First-principles data

formula, system, theory, remark, result
amorphous Si3N4 with 4.3 NH2 and 4.3 NH per nm², "reaction [CH3O3S]* + MoO2Cl2 → Cl* + [CH3O3S]MoO2Cl at a full inhibitor layer of methanesulfonic acid (bound by MeSO3H + NH2* → CH3SO3* + NH3; 3.4 per nm²), less one molecule per cell,, 1.16 nm² cell", rev-vdW-DF2//r2SCAN+rVV10, not checked against measurements; its edge-sharing tetrahedra may be unusually reactive; one patch of a glass that a learned potential made; the slab has a lower form, "transition-state energy relative to the separated reactants 1.45 eV; energy barrier with respect to the adsorbed state 2.34 eV; reaction energy with the products still adsorbed, referenced to the separated reactants -0.12 eV; E(separated products) − E(separated reactants) 0.85 eV"
methyl-functionalized amorphous SiO2 (model of SiOCH) with 2.8 Si-CH3/nm² and 1.4 OH/nm², "reaction O-H* + Ru(acac)2(CO)2 → O-Ru(acac)(CO)2* + Hacac (Ru(acac)2(CO)2 = bis(acetylacetonato)dicarbonylruthenium) at a full inhibitor layer of (dimethylamino)trimethylsilane (bound by SiMe3(NMe2) + H* → SiC3H9* + C2H7N; 0.7 per nm²), 1.45 nm² cell", optB88-vdW//r2SCAN+rVV10, "not checked against measurements; from a constrained structure, not a true saddle; one patch of a glass that a learned potential made; the slab may have a lower form; the top may be a constrained point on the way into the layer", "transition-state energy relative to the separated reactants 0.95 eV; ΔE_TS, inhibited minus uninhibited surface, each at its best site 0.99 eV"
Ru(0001) (clean surface), "reaction MoO2Cl2 → MoOCl2* + O* at a full inhibitor layer of pyridine (bound by pyridine → pyridine*; 2.5 per nm²), 1.57 nm² cell", rev-vdW-DF2//r2SCAN+rVV10, not checked against measurements, "transition-state energy relative to the separated reactants -0.06 eV; energy barrier with respect to the adsorbed state 1.80 eV; ΔE_TS, inhibited minus uninhibited surface, each at its best site 2.46 eV; reaction energy with the products still adsorbed, referenced to the separated reactants -1.01 eV"
amorphous Al2O3 surface with an OH density of 7.2 nm⁻², "reaction [C2H3O2]* + Mo(MeCp)(CO)2(NO) → [C2H3O2]Mo(MeCp)(CO)(NO)* + CO (Mo(MeCp)(CO)2(NO) = dicarbonyl(methylcyclopentadienyl)(nitrosyl)molybdenum) at a full inhibitor layer of acetic acid (bound by AcOH + OH* → C2H3O2* + H2O; 5.4 per nm²), 1.11 nm² cell", rev-vdW-DF2//r2SCAN+rVV10, "not checked against measurements; from a constrained structure, not a true saddle; one patch of a glass that a learned potential made; the reference layer relaxed to a lower form; the slab has a lower form", transition-state energy relative to the separated reactants 1.09 eV; energy barrier with respect to the adsorbed state 1.62 eV